Crystal; Method; Remark; Result
glassy 78TiO2·22HfO2; r²SCAN+rVV10; a learned potential made the glass; "Cahill-Pohl lower limit to the thermal conductivity at room temperature 1.1 W/m·K; high-temperature amorphous limit of thermal conductivity (Cahill–Pohl) 1.3 W/m·K; P-wave velocity V_P 5.88 km s⁻¹; transverse speed of sound 3.05 km s⁻¹"
glassy SiO0.24N1.173; r²SCAN+rVV10; a learned potential made the glass; "electronic dielectric constant ε_el 3.80; static dielectric constant (electronic + ionic) 7.77"
glassy Ge22Si14Te12Se52; r²SCAN+rVV10; a learned potential made the glass; "electronic dielectric constant ε_el 6.98; static dielectric constant (electronic + ionic) 10.8"
glassy Si0.87Ca0.13O0.877N0.662; r²SCAN+rVV10; "a learned potential made the glass; this method failed its lab check; its conductivities tend to be low"; "Allen–Feldman κ at 100 K 0.421 W/m·K; Allen–Feldman κ at 150 K 0.632 W/m·K; Allen–Feldman κ at 200 K 0.789 W/m·K; Allen–Feldman κ at 250 K 0.906 W/m·K; Allen–Feldman κ at 400 K 1.12 W/m·K; Allen–Feldman κ at 500 K 1.19 W/m·K"